Task: estimate the HSE06 result for MnIn (space group P6/mmm) (remark: without LO-TO splitting).
Answer: highest phonon wavenumber at q = 0 (without LO–TO splitting) 231 cm^-1